{"formula": "grain-boundary Zr in fcc Cu (Σ17 symmetric tilt, (410) plane, [001] axis)", "case": "on the Cu site under the strongest compression, 1 solute/0.79 nm²", "xc": "r²SCAN", "remark": "this method missed its lab check", "segregation energy from a substitutional site in bulk Cu (negative if bound) [eV]": 0.77}